Computed values

compound  symmetry  system  observed  method  remark  result
ordered Sc0.5Ga0.5N  Pmmn, No. 59  -  -  r2SCAN meta-GGA  -  mass per unit volume 5.692 g/cm³; avg. NN distance r_NN 2.131 Å; lattice parameter along the a axis 3.083 Å; lattice parameter b 4.452 Å; cell parameter along the c axis 6.067 Å; average distance from the Ga site to its 6 nearest neighbors 2.156 Å
Mg2AlSi  Amm2, No. 38  in the Mg2GaSi lattice  -  r2SCAN meta-GGA  -  room-temperature resistivity 12 micro-ohm cm
thallium(I) nitrate  R3m, No. 160  -  TlNO3 (Pnma): formation enthalpy -58.01 kcal/mol (298 K)  DFT-LDA  doubtful: it includes the strain energy of another functional's geometry  formation enthalpy -0.8 eV/atom
ordered Rb0.5K1.5N2F  Cm, No. 8  pressurized to 10 GPa  -  DFT-LDA  -  electronic DOS in a window of about ±0.2 eV centered on the Fermi energy 0.331 states/eV per atom
Ta2ZrMoP4  P3m1, No. 156  -  -  PET-MAD-S 1.6 (machine-learned potential)  -  C44 154.8 GPa; ν_VRH 0.210; polycrystalline longitudinal elastic wave velocity v_l 5.902 km s⁻¹; transverse acoustic velocity v_T in polycrystalline form 3.576 km s⁻¹; elastic Debye temperature θ_D 466.8 K
In2Ga2NSb3  P3m1, No. 156  sheared by +1.2% between the [11-20] and [0001] axes  -  MVS  -  electronic DOS in a window of about ±0.2 eV centered on the Fermi energy 0.108 states/eV per atom
TiIrCo4  F-43m, No. 216  -  -  DFT (PBEsol)  -  C44 112.8 GPa; largest on-site spin moment 1.506 μ_B; ν_VRH 0.310; polycrystalline longitudinal elastic wave velocity v_l 5.870 km s⁻¹; transverse acoustic velocity v_T in polycrystalline form 3.078 km s⁻¹; elastic Debye temperature θ_D 450.8 K
BaBeSbH  P3m1, No. 156  in the SrBeSbH lattice  -  AM05  -  static ε_r 14
La2YCl3  C2/m  -  -  optPBE-vdW  -  electronic DOS in a window of about ±0.4 eV centered on the Fermi energy 0.824 states/eV per atom; max. Γ phonon freq. (computed cell) 249.3 cm^-1
In4AlN5  R3m  -3% uniaxial strain along [1-100]  -  PET-OMat-S (machine-learned potential)  -  E_strained − E_unstrained 6.661 meV atom⁻¹; applied uniaxial stress (σ > 0 for tension) -4.675 GPa
VSTe  P3m1, No. 156  -  -  r2SCAN+D3(BJ)  -  formation enthalpy -0.8 eV/atom
lead dioxide  I41/amd, No. 141  (100) biaxial strain, ε = +3%  unstrained PbO2 (plattnerite (tetragonal, C4), P42/mnm): density 9.643 g/cm³  r2SCAN meta-GGA  -  cell parameter along the c axis 11.07 Å; mass per unit volume 7.988 g/cm³; avg. NN distance r_NN 2.158 Å; distance from lead to the closest atom in its first coordination shell 2.152 Å; longest Pb bond length in the first coordination shell 2.238 Å; (100) out-of-plane strain -2.409 %
NbMo2C2N  Amm2, No. 38  -  -  DFT (PBEsol)  without LO-TO splitting  highest-frequency Γ mode without LO–TO splitting 633 cm^-1
Ti3Cu  P4/mmm  -  -  MACE-MPA-0 (machine-learned potential)  -  formation enthalpy -0.1 eV/atom
La2TiNbGe2  P-4m2, No. 115  +2% (001) biaxial strain, out-of-plane dimension fixed  -  HISS  -  softest optical mode frequency at q = 0 (negative if unstable) 80.50 cm^-1
Ga2Ge2O7  Fd-3m  -  -  MACE-MPA-0 (machine-learned potential)  -  formation enthalpy -1.7 eV/atom